Simulation summary

r2SCAN on HSE06 geometries gives a Pd substitutional on Ti in tetragonal SrTiO$_{3}$ (No. 140) (charge -2, spin 1, about Ci symmetry, nucleus: Ti with 6 O at 1.80 to 2.02 Å, 3.89 Å from the atom with the most spin, mean of 2 alike) (remark: not checked against measurements; some of the distortion may be the host's own) a quadrupole coupling eQVzz/h of ⁴⁷Ti of -27.2 MHz.
PBEsol on HSE06 geometries predicts that a Ti substitutional on Mg neighboring a N substitutional on O in periclase (MgO) (charge +2, spin 1/2, about C2v symmetry, nucleus: Ti with 5 O at 1.98 to 2.01 Å and 1 N at 2.00 Å, part of the defect, 2.0 Å from the atom with the most spin) (remark: not checked against measurements) has a quadrupole coupling eQVzz/h of ⁴⁷Ti of -15.4 MHz.
DD-PBE0 on HSE06 geometries gives Sc on Hf's site next to Ti on Hf's site in monoclinic HfO2 (P21/c) (charge 0, spin 1/2, about C1 symmetry, nucleus: Ti with 7 O at 1.82 to 2.36 Å, part of the defect, 4.23 Å from the atom with the most spin) (remark: not checked against measurements; a lower, rearranged state exists) a quadrupole coupling eQVzz/h of ⁴⁷Ti of 18.2 MHz.
r2SCAN on HSE06 geometries gives Os on Ti's site in rutile TiO2 (P42/mnm) (charge +2, spin 1, about C2h symmetry, nucleus: Ti with 6 O at 1.90 to 2.10 Å, 3.65 Å from the atom with the most spin, mean of 2 alike) (remark: not checked against measurements; the sign means little, as η is near 1) a quadrupole coupling eQVzz/h of ⁴⁷Ti of -22.2 MHz.